Calculated properties

1. one tin atom on an unsupported, defect-free monolayer of 1T-HfS2: rev-vdW-DF2 on r²SCAN+rVV10 geometries (remark: not checked against measurements; assumes that the spin changes freely) barrier to pass through the sheet from where it lands 4.20 eV
2. Li single atom + V_Se(top) + V_Se(bottom), nearest pair, in free-standing 1T-HfSe2 monolayer: rev-vdW-DF2 on r²SCAN+rVV10 geometries (remark: not checked against measurements; the empty opening is metastable) barrier to pass through the sheet from where it lands 0.96 eV
3. Mn single atom + V_S(top) + V_S(bottom), nearest pair, in free-standing 1T-HfS2 monolayer: HSE06+rVV10 on r²SCAN+rVV10 geometries (remark: not checked against measurements) barrier to pass through the sheet from where it lands 1.82 eV
4. Sb single atom + V_S(top) in free-standing 1T-PtS2 monolayer: RPBE on r²SCAN+rVV10 geometries (remark: not checked against measurements; may not be converged) barrier to pass through the sheet from where it lands (from above) 2.66 eV, barrier to pass through the sheet from where it lands (from below) 1.26 eV